Calculated properties

According to r2SCAN on HSE06 geometries, interstitial Ti in zinc-blende GaAs (space group F-43m) (charge +1, spin 3/2, about Td symmetry, nucleus: Ti with 4 Ga at 2.63 Å and 6 As at 2.85 Å, part of the defect and with the most spin) (remark: not checked against measurements) has a quadrupole coupling constant eQV_zz/h for titanium-47 of 0.00 MHz.
According to r2SCAN on HSE06 geometries, Si on Hf's site next to Ti on Hf's site in HfSiO4 (space group I41/amd) (charge +1, spin 1/2, about C1 symmetry, nucleus: Ti with 7 O at 1.88 to 2.17 Å, part of the defect, 5.41 Å from the atom with the most spin) (remark: not checked against measurements) has a quadrupole coupling constant eQV_zz/h for titanium-47 of 22.1 MHz.
According to DD-PBE0 on HSE06 geometries, the point defect Os_Ti in rutile titanium dioxide (charge +2, spin 1, about C2h symmetry, nucleus: Ti with 6 O at 1.90 to 2.10 Å, 3.65 Å from the atom with the most spin, mean of 2 alike) (remark: not checked against measurements; the sign means little, as η is near 1) has a quadrupole coupling constant eQV_zz/h for titanium-47 of -22.3 MHz.
According to HSE06 hybrid DFT, the Si_Zr-Ti_Zr complex in baddeleyite (zirconia) (charge -1, spin 1/2, about C1 symmetry, nucleus: Ti with 7 O at 2.01 to 2.37 Å and 1 Si at 2.84 Å, part of the defect and with the most spin) (remark: not checked against measurements) has a quadrupole coupling constant eQV_zz/h for titanium-47 of -46.9 MHz and an asymmetry parameter η of 0.46.
According to r2SCAN on HSE06 geometries, the N_O-Ti_Hf complex in baddeleyite-type hafnium oxide (charge 0, spin 1/2, on the O site with 3 Hf at a mean 2.08 Å, about C1 symmetry, nucleus: Ti with 6 O at 1.87 to 2.29 Å and 1 N at 1.95 Å, part of the defect, 1.95 Å from the atom with the most spin) (remark: not checked against measurements; this charge is never the stable one) has a quadrupole coupling constant eQV_zz/h for titanium-47 of -28.7 MHz.
According to r2SCAN on HSE06 geometries, the Al_Mg-Ti_Mg complex in magnesium oxide (MgO) (charge +1, spin 1, about C2v symmetry, nucleus: Ti with 6 O at 2.14 to 2.17 Å, part of the defect and with the most spin) (remark: not checked against measurements) has a quadrupole coupling constant eQV_zz/h for titanium-47 of -29.8 MHz.
According to r2SCAN on HSE06 geometries, Mg on Si's site next to Ti on Si's site in 4H-SiC (space group P63mc) (4H polytype, charge -1, spin 1/2, on the quasi-cubic site of Si and the quasi-cubic site of Si, about C1 symmetry, nucleus: Ti with 4 C at 1.92 to 2.03 Å, part of the defect, 4.97 Å from the atom with the most spin) (remark: not checked against measurements) has a quadrupole coupling constant eQV_zz/h for titanium-47 of -18.4 MHz.
At the r2SCAN on HSE06 geometries level, Si on Ga's site next to Ti on Ga's site in beta-Ga2O3 (space group C2/m) (charge +1, spin 1/2, on the Ga site with 4 O at a mean 1.84 Å and the Ga site with 6 O at a mean 2.00 Å, about Cs symmetry, nucleus: Ti with 6 O at 1.96 to 2.14 Å, part of the defect and with the most spin) (remark: not checked against measurements) shows a quadrupole coupling constant eQV_zz/h for titanium-47 of 40.2 MHz.
At the PBEsol on HSE06 geometries level, the point defect Re_Ti in tetragonal strontium titanate (charge +1, spin 1, about C1 symmetry, nucleus: Ti with 6 O at 1.90 to 2.00 Å, 3.91 Å from the atom with the most spin) (remark: not checked against measurements; some of the distortion may be the host's own) shows a quadrupole coupling constant eQV_zz/h for titanium-47 of -3.60 MHz.
At the HSE06 hybrid DFT level, the C_O-Ti_Hf complex in HZO (HfZrO4) (space group Pc, no. 7) (polar orthorhombic phase, Hf and Zr in alternate (001) planes, charge -1, spin 1/2, on the O site with 2 Hf and 1 Zr at a mean 2.11 Å, about C1 symmetry, nucleus: Ti with 1 C at 1.90 Å and 6 O at 2.06 to 2.42 Å, part of the defect, 1.9 Å from the atom with the most spin) (remark: not checked against measurements; this charge is never the stable one) shows a quadrupole coupling constant eQV_zz/h for titanium-47 of -48.9 MHz and an asymmetry parameter η of 0.77.